First-principles data

## amorphous In-Ga-Zn oxide (In:Ga:Zn = 4:1:1), O atom (neighbours In at 2.12 Å (which has 6 O), In at 2.15 Å (4 O), In at 2.22 Å (6 O), In at 2.33 Å (5 O); 2.38 Å from the defect) at an O vacancy (charge 0; the missing O was bonded to 4 In; nearest metals In at 1.6 Å, In at 1.9 Å, In at 2.0 Å, In at 2.7 Å and In at 3.6 Å)
r2SCAN ΔSCF results
remark: not checked against measurements; a learned potential made the glass
core-level O 1s binding-energy shift (relative to its element's mean in the defect-free film): -0.06 eV